orthorhombic LaAlO$_3$ (lanthanum aluminate) (Imma, #74) | SCAN (remark: doubtful: it includes the strain energy of another functional's geometry) | energy relative to the R-3c structure: -0.03 meV/atom
ilmenite lithium niobate | AM05 | energy relative to the R-3c structure: -10.61 meV/atom
CuNbO3 (R3c) | DFT-r2SCAN | energy relative to the R-3c structure: -2.09 meV/atom
rhombohedral LiBiO$_3$ (lithium bismuthate) (R$\bar{3}$, #148) | MACE-MPA-0 (machine-learned potential) | energy relative to the R-3c structure: -2.37 meV/atom
rhombohedral LaAgO$_3$ (R$\bar{3}$c, #167), initial structure: R3c | DFT-PBE | energy relative to the R-3c structure: 0.00 meV/atom
CaIrO3-type gallium oxide | DFT-PBEsol | energy relative to the R-3c structure: 246.2 meV/atom
YScO3 (I4/mcm) | DFT-PBEsol | energy relative to the R-3c structure: 99.61 meV/atom
cubic perovskite yttrium orthoaluminate | RPBE (remark: doubtful: it includes the strain energy of another functional's geometry) | energy relative to the R-3c structure: 102.1 meV/atom
cubic ScAlO$_3$ (scandium aluminate) (Pm$\bar{3}$m, #221) | DFT-PBEsol (remark: doubtful: it includes the strain energy of another functional's geometry) | energy relative to the R-3c structure: 325.1 meV/atom
rhombohedral Sc$_2$O$_3$ (scandium oxide) (R$\bar{3}$, #148) | DFT-PBE (remark: doubtful: it includes the strain energy of another functional's geometry) | energy relative to the R-3c structure: 46.44 meV/atom
tetragonal LaGaO$_3$ (lanthanum gallate) (I4/mcm, #140) | DFT-PBEsol | energy relative to the R-3c structure: 5.72 meV/atom
KBe2BO3F2 (R32), started as R32 | SevenNet-0 (machine-learned potential) | energy relative to the R-3c structure: -0.02 meV/atom